Relaxed structures from a DFT study of MoCl5 adsorbed on bare Pd(111)

They can include metastable forms and reference structures, such as a clean host or a free molecule. Learned potentials proposed many of the starting structures, and made any amorphous part.

A slab (Cl5MoPd64, net moment 24.1 μB), relaxed in r2SCAN+rVV10 with the first 32 atoms held:
70
Lattice="11.0037 0 0 -5.5019 9.5295 0 0 0 28" pbc="T T F"
Pd 0 1.589 5
Pd 2.751 1.589 5
Pd 5.503 1.589 5
Pd 8.254 1.589 5
Pd -1.375 3.971 5
Pd 1.375 3.971 5
Pd 4.127 3.971 5
Pd 6.878 3.971 5
Pd -2.751 6.354 5
Pd 0 6.354 5
Pd 2.751 6.354 5
Pd 5.503 6.354 5
Pd -4.127 8.736 5
Pd -1.375 8.736 5
Pd 1.375 8.736 5
Pd 4.127 8.736 5
Pd 1.375 0.794 7.246
Pd 4.127 0.794 7.246
Pd 6.878 0.794 7.246
Pd 9.629 0.794 7.246
Pd 0 3.177 7.246
Pd 2.751 3.177 7.246
Pd 5.503 3.177 7.246
Pd 8.254 3.177 7.246
Pd -1.375 5.559 7.246
Pd 1.375 5.559 7.246
Pd 4.127 5.559 7.246
Pd 6.878 5.559 7.246
Pd -2.751 7.942 7.246
Pd 0 7.942 7.246
Pd 2.751 7.942 7.246
Pd 5.503 7.942 7.246
Pd 2.741 0.019 9.493
Pd 5.497 0.009 9.474
Pd 8.246 0.005 9.472
Pd 10.997 0.005 9.468
Pd 1.378 2.378 9.495
Pd 4.125 2.387 9.477
Pd 6.876 2.392 9.468
Pd 9.61 2.373 9.504
Pd -2.751 4.771 9.47
Pd -0.007 4.761 9.469
Pd 2.751 4.765 9.477
Pd 5.506 4.767 9.472
Pd 4.12 7.149 9.475
Pd 6.852 7.146 9.508
Pd -1.39 7.154 9.467
Pd 1.379 7.157 9.491
Pd 0.004 1.591 11.731
Pd 5.467 1.6 11.71
Pd -1.343 3.99 11.737
Pd 1.351 3.983 11.72
Pd 4.113 3.953 11.722
Pd 6.903 3.995 11.717
Pd -2.726 6.383 11.735
Pd 0.001 6.359 11.718
Pd 2.722 6.364 11.739
Pd -4.129 8.749 11.723
Pd -1.387 8.718 11.714
Pd 1.361 8.718 11.742
Pd 4.129 8.747 11.712
Pd 2.73 1.587 11.803
Pd 8.287 1.583 11.761
Pd 5.5 6.398 11.77
Cl 6.85 1.097 13.859
Mo 5.517 3.189 13.877
Cl 4.443 5.414 13.887
Cl 7.67 4.381 13.991
Cl 3.381 1.994 14.06
Cl 5.519 3.169 16.182

A slab (Cl5MoPd64, net moment 23.9 μB), relaxed in r2SCAN+rVV10 with the first 32 atoms held:
70
Lattice="11.0037 0 0 -5.5019 9.5295 0 0 0 28" pbc="T T F"
Pd 0 1.589 5
Pd 2.751 1.589 5
Pd 5.503 1.589 5
Pd 8.254 1.589 5
Pd -1.375 3.971 5
Pd 1.375 3.971 5
Pd 4.127 3.971 5
Pd 6.878 3.971 5
Pd -2.751 6.354 5
Pd 0 6.354 5
Pd 2.751 6.354 5
Pd 5.503 6.354 5
Pd -4.127 8.736 5
Pd -1.375 8.736 5
Pd 1.375 8.736 5
Pd 4.127 8.736 5
Pd 1.375 0.794 7.246
Pd 4.127 0.794 7.246
Pd 6.878 0.794 7.246
Pd 9.629 0.794 7.246
Pd 0 3.177 7.246
Pd 2.751 3.177 7.246
Pd 5.503 3.177 7.246
Pd 8.254 3.177 7.246
Pd -1.375 5.559 7.246
Pd 1.375 5.559 7.246
Pd 4.127 5.559 7.246
Pd 6.878 5.559 7.246
Pd -2.751 7.942 7.246
Pd 0 7.942 7.246
Pd 2.751 7.942 7.246
Pd 5.503 7.942 7.246
Pd 5.494 0 9.472
Pd 10.998 0.004 9.467
Pd -1.382 2.402 9.5
Pd 1.375 2.39 9.481
Pd 4.117 2.392 9.466
Pd 6.871 2.387 9.461
Pd -2.754 4.772 9.472
Pd 0.005 4.752 9.472
Pd 2.732 4.776 9.515
Pd 5.49 4.769 9.466
Pd -4.121 7.142 9.501
Pd 4.12 7.144 9.48
Pd -1.388 7.155 9.451
Pd 1.389 7.151 9.472
Pd -2.743 9.528 9.501
Pd 2.731 9.526 9.5
Pd -0.032 6.371 11.626
Pd -0.007 1.562 11.724
Pd 2.742 1.589 11.725
Pd 5.493 1.619 11.707
Pd 8.249 1.591 11.717
Pd 4.135 3.967 11.726
Pd 6.846 3.964 11.707
Pd 5.497 6.362 11.725
Pd -4.138 8.743 11.734
Pd 4.146 8.755 11.724
Pd -1.417 3.936 11.754
Pd 1.366 3.951 11.803
Pd -2.791 6.361 11.765
Pd 2.763 6.372 11.803
Pd -1.401 8.767 11.766
Pd 1.385 8.789 11.753
Cl -1.687 5.252 13.83
Cl 0.106 8.366 13.829
Mo 0.746 5.924 13.995
Cl 1.344 3.61 14.172
Cl 3.048 6.566 14.172
Cl 0.36 6.144 16.25

A slab (Cl5MoPd64, net moment 0.6 μB), relaxed in rev-vdW-DF2 with the first 32 atoms held:
70
Lattice="11.0752 0 0 -5.5376 9.5914 0 0 0 28.182" pbc="T T F"
Pd 0 1.599 5.033
Pd 2.769 1.599 5.033
Pd 5.539 1.599 5.033
Pd 8.308 1.599 5.033
Pd -1.384 3.997 5.033
Pd 1.384 3.997 5.033
Pd 4.154 3.997 5.033
Pd 6.923 3.997 5.033
Pd -2.769 6.395 5.033
Pd 0 6.395 5.033
Pd 2.769 6.395 5.033
Pd 5.539 6.395 5.033
Pd -4.154 8.793 5.033
Pd -1.384 8.793 5.033
Pd 1.384 8.793 5.033
Pd 4.154 8.793 5.033
Pd 1.384 0.799 7.293
Pd 4.154 0.799 7.293
Pd 6.923 0.799 7.293
Pd 9.692 0.799 7.293
Pd 0 3.198 7.293
Pd 2.769 3.198 7.293
Pd 5.539 3.198 7.293
Pd 8.308 3.198 7.293
Pd -1.384 5.595 7.293
Pd 1.384 5.595 7.293
Pd 4.154 5.595 7.293
Pd 6.923 5.595 7.293
Pd -2.769 7.994 7.293
Pd 0 7.994 7.293
Pd 2.769 7.994 7.293
Pd 5.539 7.994 7.293
Pd 0.004 0 9.531
Pd 5.542 0.007 9.541
Pd 8.309 0.001 9.536
Pd 4.16 2.397 9.544
Pd 6.931 2.404 9.539
Pd -2.761 4.796 9.539
Pd 0.002 4.788 9.532
Pd 2.78 4.791 9.543
Pd 5.554 4.793 9.543
Pd -1.389 7.197 9.528
Pd 1.393 7.198 9.546
Pd 4.157 7.19 9.539
Pd 2.769 0.017 9.56
Pd 1.398 2.389 9.56
Pd 9.683 2.384 9.563
Pd 6.907 7.188 9.567
Pd 0.014 1.595 11.808
Pd 5.514 1.608 11.799
Pd 8.349 1.584 11.842
Pd -1.34 4.007 11.813
Pd 1.374 4.002 11.8
Pd 4.158 3.968 11.809
Pd 6.964 4.014 11.823
Pd -2.732 6.417 11.809
Pd 0.013 6.393 11.799
Pd 2.753 6.399 11.809
Pd 5.547 6.433 11.85
Pd -4.145 8.796 11.803
Pd -1.382 8.767 11.792
Pd 1.383 8.768 11.815
Pd 4.169 8.798 11.79
Pd 2.759 1.587 11.891
Mo 5.55 3.196 13.941
Cl 6.893 1.134 13.959
Cl 4.513 5.421 13.976
Cl 3.41 2.01 14.146
Cl 7.683 4.373 14.124
Cl 5.51 3.162 16.256

A slab (Cl5MoPd64, net moment 14.4 μB), relaxed in vdW-DF2 with the first 32 atoms held:
70
Lattice="11.5682 0 0 -5.7841 10.0183 0 0 0 29.4364" pbc="T T F"
Pd 0 1.671 5.257
Pd 2.892 1.671 5.257
Pd 5.785 1.671 5.257
Pd 8.677 1.671 5.257
Pd -1.446 4.175 5.257
Pd 1.445 4.175 5.257
Pd 4.339 4.175 5.257
Pd 7.231 4.175 5.257
Pd -2.892 6.68 5.257
Pd 0 6.68 5.257
Pd 2.892 6.68 5.257
Pd 5.785 6.68 5.257
Pd -4.339 9.184 5.257
Pd -1.446 9.184 5.257
Pd 1.445 9.184 5.257
Pd 4.339 9.184 5.257
Pd 1.445 0.835 7.618
Pd 4.339 0.835 7.618
Pd 7.231 0.835 7.618
Pd 10.123 0.835 7.618
Pd 0 3.34 7.618
Pd 2.892 3.34 7.618
Pd 5.785 3.34 7.618
Pd 8.677 3.34 7.618
Pd -1.446 5.844 7.618
Pd 1.445 5.844 7.618
Pd 4.339 5.844 7.618
Pd 7.231 5.844 7.618
Pd -2.892 8.349 7.618
Pd 0 8.349 7.618
Pd 2.892 8.349 7.618
Pd 5.785 8.349 7.618
Pd 2.893 0.001 9.944
Pd 11.563 0.001 9.941
Pd -4.338 7.512 9.942
Pd -1.433 7.507 9.941
Pd 5.788 0.018 9.968
Pd 8.666 0.01 9.952
Pd 1.444 2.51 9.951
Pd 4.334 2.511 9.965
Pd 7.204 2.521 10.025
Pd 10.107 2.506 9.952
Pd 0.017 4.996 9.997
Pd 2.887 5.012 9.984
Pd 5.777 5.009 9.963
Pd 8.665 4.997 9.965
Pd 1.464 7.505 9.995
Pd 4.332 7.511 9.955
Pd -0.039 1.649 12.297
Pd 2.848 1.624 12.286
Pd 8.668 1.671 12.332
Pd -1.467 4.18 12.322
Pd -2.871 6.703 12.298
Pd -0.018 6.686 12.339
Pd 5.797 6.733 12.283
Pd -4.345 9.184 12.305
Pd -1.46 9.151 12.302
Pd 1.43 9.192 12.322
Pd 4.334 9.22 12.3
Pd 5.757 1.64 12.394
Pd 1.394 4.151 12.389
Pd 4.322 4.177 12.381
Pd 7.236 4.207 12.394
Pd 2.883 6.726 12.39
Cl 5.078 1.814 14.829
Cl 1.955 3.49 14.791
Cl 6.716 4.87 14.809
Cl 3.595 6.55 14.817
Mo 4.337 4.183 14.961
Cl 4.315 4.18 17.303
